Computed values

- isolated slab with 8 metal-atom layers built from bulk ferroelectric Pca21 ZrO2 in the (110) orientation, polar axis along c, 1 H2O adsorbed on each surface per 37 Å² cell: one-shot HSE06 on r²SCAN+rVV10 orbitals and geometries (remark: not checked against measurements; sensitive to the arrangement of H; the k-mesh can miss a band edge) IP (average of both sides) 7.05 eV, electron affinity averaged over both surfaces 1.47 eV, computed E_g (counting any surface states) 5.6 eV